Computed values

r2SCAN+rVV10 predicts that Ni2CrMg5O8 (P4/mmm) has a net spin moment of 0.4 μB/atom.

hybrid DFT (HSE06) predicts that Ru8Pt (I4/mmm) has a DOS within ~0.2 eV of E_F of 0.817 states/eV per atom.

WC gives Ca3AsBrCl2 (P4/mmm) a calculated smallest valence-to-conduction band gap at the same k-point of 1.557 eV.

HLE16 gives ordered Cs1.5Na0.5S (P-4m2) a calculated band gap E_g of 3.2 eV.